At the r²SCAN level, the Ta_{Zr} defect in NaZr₂AsTe₂ [R3̄m] (1 out of 8) shows a length of lattice vector a of 4.021 Å, a unit-cell parameter c of 32.23 Å, an average distance from the impurity site to the 6 nearest atoms of 2.794 Å and an atomic volume change ΔΩ/Ω0 of -0.826 %.
At the PBEsol level, In₃Se₂ [C2/m] shows a DOS within ~0.4 eV of EF of 0.304 states/eV per atom.
At the r2SCAN+SOC level, the Pt₂Te(112̄0) surface [P6₃/mmc] (7.8-Å-thick slab) (remark: doubtful: it includes the strain energy of another functional's geometry) shows a specific surface energy of 1.1 J m-2.
According to r²SCAN, the (001) surface of ZnO [Pnma] (10.4 Å film) has an ionisation energy of 5.4 eV. In experiments on ZnO (P63mc), the ionisation energy is 7.92 eV.
According to PBEsol, the S_{Br} defect (site 1 of 2) in Na₂AgSbBr₆ [R3] (1 out of 24) (remark: doubtful) has a ΔE_sub of 1.6 eV.
At the HSE06 level, the neutral Arᵢ defect in CaMgIn [P31m] (27-atom supercell, referenced to the pure elements) (remark: doubtful: it includes the strain energy of another functional's geometry) shows an energy of formation of 3.7 eV.
According to PBEsol, BaTeSe₂ [P4mm] has a theoretical bandgap of 0.0 eV.
According to HSE06, the inverse perovskite Ba₃GeO(100) surface [Pnma] (11.3-Å-thick slab) has an ionisation energy of 1.8 eV.